Computed values

InCu₄Mg (F4̄3m, #216) / RPBE + Boltzmann transport (remark: the same calculation in r2SCAN missed its lab check) / electron mean free path at 295 K, ρλ/ρ_ph 8.79 nm / electronic mean free path at 295 K, weighted by contribution to the current 9.79 nm
native copper oxide modeled as Cu₂O(100) with 5.6 bridging OH nm⁻², reaction Ru(tmm)(CO)3 → Ru(tmm)(CO)2* + CO (Ru(tmm)(CO)3 = tricarbonyl(trimethylenemethane)ruthenium), A = 1.43 nm², P = 10 Pa / transition-state theory on rev-vdW-DF2//r²SCAN+rVV10 (remark: this method missed its lab check on sticking probabilities; the saddle may be that of another motion) / log10 of the site-normalized net reaction rate in s⁻¹ at 150 °C, with competing channels neglected -12.9 / log10 of the site-normalized net reaction rate in s⁻¹ at 250 °C, with competing channels neglected -10.7 / log10 of the site-normalized net reaction rate in s⁻¹ at 350 °C, with competing channels neglected -9.2 / log10 of the site-normalized net reaction rate in s⁻¹ at 450 °C, with competing channels neglected -8.1
amorphous InGaZnO₄ with a low mass density of 5.24 g cm⁻³, Zn atom (bonded to 4 O; to 5 O without the defect; 2.61 Å from the defect) at an O vacancy holding one H (charge -1; as H on metal; the missing O was bonded to 2 Ga and 1 Zn; nearest metals Ga at 2.0 Å, Ga at 2.2 Å, In at 2.6 Å, Zn at 2.6 Å and Ga at 3.3 Å) / DFT (r2SCAN) (remark: such values missed their lab check; a learned potential made the glass; it may ionize in a larger cell; metals trap two of the electrons, and in HSE06 such forms are almost never as stable as charge +1) / ⁶⁷Zn NMR quadrupolar coupling parameter C_Q 19.4 MHz / EFG asymmetry parameter η 0.21
monoclinic ZrO₂, space group P21/c, doped with barium (3.12% of cation sites) and containing 1.56% compensating oxygen vacancies, coherent with the (001) plane of the polar phase at -1% biaxial strain, in its own most stable orientation, one SQS supercell (Zr₃₁BaO₆₃) / HSE06 on r²SCAN+rVV10 geometries (remark: not checked against measurements) / calculated band-gap energy (counting any defect levels) 5.31 eV
C40 TaSi2 (P6222) / r²SCAN + SOC + Boltzmann transport (remark: the same calculation in r2SCAN missed its lab check) / electrical resistivity due to phonon scattering at 673 K, current along a 99.9 μΩ cm / electrical resistivity due to phonon scattering at 673 K, current along c 55.6 μΩ cm / ρ_ph,avg at 673 K (average over directions) 79.0 μΩ cm
hexagonal GaN (P63mc) in which Si substitutes for 2.08% of the Ga (dopant concentration 9.2×10²⁰ cm⁻³), periodic neutral impurities, r2SCAN lattice of the undoped host, spin-orbit coupling neglected / LAK on r²SCAN geometries (remark: the same calculation in HSE06 missed its lab check) / shift of the absorption onset to higher energy on filling the rigid bands of the undoped host with as many electrons 1.290 eV / rigid-band electron optical effective mass of the undoped host at equal carrier density 0.420 m_0 / unscreened ħω_p (undoped host, rigid bands, same electron concentration) 1.73 eV
gaseous MoOI2, 10 Pa in 100 Pa of N2 / unimolecular rate theory on r²SCAN-D4//PBE0-D3(BJ) (remark: the same calculation in ωB97M-V missed its lab check on main-group rates) / log10 of the upper limit to the total single-step unimolecular decomposition rate in s⁻¹ at 100 °C -28.8 / log10 of the upper limit to the total single-step unimolecular decomposition rate in s⁻¹ at 200 °C -20.2 / log10 of the upper limit to the total single-step unimolecular decomposition rate in s⁻¹ at 300 °C -14.6 / log10 of the upper limit to the total single-step unimolecular decomposition rate in s⁻¹ at 400 °C -10.8
amorphous In-Ga-Zn-O (In:Ga:Zn = 2:2:1), Zn atom (bonded to 6 O; to 5 O without the defect; 3.92 Å from the defect) at interstitial H (charge +1; as a hydroxyl; nearest metals Ga at 2.2 Å, Ga at 2.5 Å, Ga at 2.7 Å, In at 2.8 Å and Ga at 3.3 Å) / DFT (r2SCAN) (remark: such values missed their lab check; a learned potential made the glass) / ⁶⁷Zn NMR quadrupolar coupling parameter C_Q -23.4 MHz / EFG asymmetry parameter η 0.68
Rh on Cu(110) in pseudomorphic registry / DFT (PBEsol) (remark: the same calculation in r2SCAN+rVV10 missed its lab check on wetting) / per-atom energy of deposited monolayer 1 relative to the unstrained bulk metal (negative if the film wets the substrate) 0.68 eV / formation energy per atom of monolayer 2 relative to the unstrained bulk metal 0.09 eV / formation energy per atom of monolayer 3 relative to the unstrained bulk metal 0.25 eV / γ(1 ML/substrate) − γ(bare substrate), with μ_metal = E_bulk 1.22 J/m^2 / adsorption energy per atom of the first monolayer, free-atom reference (positive = exothermic) 5.99 eV / overlayer-to-subsurface energy difference per atom, E_sub − E_surf, for the first ML capped by one substrate layer -0.41 eV
quartz (SiO₂) (P3₂21, #154), point defect Fe(Si), charge +1, spin 3/2, about C2 symmetry, nucleus: O with 2 Si at 1.60 to 1.63 Å, 3.5 Å from the atom with the most spin, mean of 2 alike / DD-PBE0 on HSE06 geometries / isotropic hyperfine interaction with the oxygen-17 nucleus -0.98 MHz / oxygen-17 anisotropic hyperfine constant b, defined by A∥ = a + 2b -0.28 MHz / electric quadrupole interaction constant eQV_zz/h of O-17 -5.54 MHz / integrated spin magnetization in the atom's Voronoi volume 0.001 electrons
gaseous MgCl(OSiMe3), name: chloro(trimethylsiloxo)magnesium / ωB97M-V without VV10//ωB97X-D3(BJ) (remark: not checked against measurements) / static electronic polarizability (α_xx + α_yy + α_zz)/3 14.8 Å³
gaseous Ga(tBu), name: (tert-butyl)gallium / ωB97X-D3(BJ) / zero-point energy E_ZP 3.258 eV
AlHCl₂ adsorbate on RuAl(100), Al-terminated / rev-vdW-DF2 (remark: this method missed its lab check on binding energies) / harmonic free energy of adsorption at 10 Pa and 200 °C -1.16 eV / harmonic free energy of adsorption at 10 Pa and 300 °C -0.89 eV / harmonic free energy of adsorption at 10 Pa and 400 °C -0.63 eV
CH₃NH(ads) → CH₃(ads) + NH(ads) on CoSi₂(111) with Si termination / rev-vdW-DF2 / TS C···N distance (bond cleavage) 2.24 angstrom / imaginary frequency of the transition state (magnitude, rigid slab) 459 cm^-1 / transition-state net Bader charge of the adsorbate -0.94 e / change in forward activation energy on including zero-point energy -0.16 eV
amorphous In-Ga-Zn-O (In:Ga:Zn = 1:3:6), O atom (neighbours Ga at 1.87 Å (which has 4 O), Ga at 1.97 Å (5 O), Ga at 2.01 Å (5 O); 3.34 Å from the defect) at an O vacancy (charge +1; the missing O was bonded to 1 In, 1 Ga and 2 Zn; nearest metals Zn at 1.8 Å, Zn at 1.9 Å, Ga at 2.3 Å, In at 2.5 Å and Zn at 2.8 Å) / HSE06 on r²SCAN geometries (remark: a learned potential made the glass; this form is never the stable one in HSE06) / l = 0 component of the spin population in the atom's PAW augmentation sphere 0.005 electrons / p-orbital spin population in the atom's PAW sphere 0.033 electrons
B_Al at the 180° (101̄0) domain wall in wurtzite AlN, inversion domain boundary of zigzag IDB* type, charge state 0, wall area per defect 185 Å², wall advancing as a flat plane / r²SCAN on r²SCAN+rVV10 geometries (remark: not checked against measurements) / barrier to the wall stepping through the defect in the more favourable direction 5.649 eV / energy barrier for the domain wall to step through the defect in the harder direction 5.730 eV / overall energy barrier for the domain wall to pass the defect, easier direction 6.188 eV / overall energy barrier for the domain wall to pass the defect, harder direction 6.188 eV / clean-wall barrier for an equal wall area 6.017 eV